Calculated properties

| formula | symmetry | case | method | conduction band minimum below the vacuum level [eV] |
|---|---|---|---|---|
| Ba2ThAg2Se5 | C2/m | (0 1 0) face, 6.5 Å film | MS1 | 3.03 |